Computed values

the aqueous cleavage of the B-O bond of [B(OH)3-OSiH3]⁻ (a cluster model of borosilicate glass) by water (3 further explicit waters, in pure water, dissociative path) was studied in ωB97M-V/C-PCM//B3LYP-D4 (remark: this method missed its lab check; the change with temperature is unreliable), where its common logarithm of the transition-state theory (TST) rate per bond per second in pure water at 80 °C equals 6.9 and its common logarithm of the transition-state theory (TST) rate per bond per second in pure water at 160 °C equals 6.5. Within ωB97M-V/C-PCM//B3LYP-D4, HF2⁻-mediated Hf–O bond scission in the HfO2 model cluster Hf(OH)3-OHf(OH)3 in water (no further explicit waters, etchant at 1 mol/L, a path on which the metal first binds the new group) (remark: this method missed its lab check; the change with temperature is unreliable; the metal has fewer neighbors than in many solids, so may react far more easily than its film; the metal may hold too few waters; with so few waters the separated reactants lie too high, so the etchant seems too reactive; ωB97M-V's barriers on metals are below measured ones; forms with a further bridge, which can be much lower, were left out) is found to have a per-bond log10 TST rate (rate in s⁻¹) for 1 M etchant at T = 80 °C of 2.7. Within PBE0-D3(BJ)/SMD//B3LYP-D4, the aqueous cleavage of the Si-H bond of Si(SiH3)(PH2)(OH)-H (a cluster model of silicon with phosphorus) by HF (3 further explicit waters, etchant at 1 mol/L, associative path) (remark: this method missed its lab check; the change with temperature is unreliable) is found to have a per-bond log10 TST rate (rate in s⁻¹) for 1 M etchant at T = 80 °C of 3.0. Within PBE0-D3(BJ)/SMD//B3LYP-D4, the aqueous cleavage of the Ga-As bond of Ga(OH)2(H2O)-AsH2 (a cluster model of GaAs) by water (2 further explicit waters, in pure water, hydrolysis) (remark: this method missed its lab check; the change with temperature is unreliable; the metal has fewer neighbors than in many solids, so may react far more easily than its film; the metal may hold too few waters; ωB97M-V's barriers on metals are below measured ones) is found to have a common logarithm of the transition-state theory (TST) rate per bond per second in pure water at 80 °C of 2.4 and a common logarithm of the transition-state theory (TST) rate per bond per second in pure water at 160 °C of 2.5.